With MEAM (force field), we obtain for hexagonal close-packed Y (remark: without LO-TO splitting) a highest optical phonon frequency at Γ of 139 cm⁻¹. With GGA-PBEsol, we obtain for B2 PdCu (-1.2% (001) biaxial strain) (remark: without LO-TO splitting) a highest optical phonon frequency at Γ of 230 cm⁻¹. Calculations on Cs2ZrCl6 (space group Fm-3m) with GGA-PBEsol (remark: without LO-TO splitting) yield a highest optical phonon frequency at Γ of 318 cm⁻¹. Calculations on B2 YAu (space group Pm-3m) with optB88-vdW (remark: without LO-TO splitting) yield a highest optical phonon frequency at Γ of 100 cm⁻¹.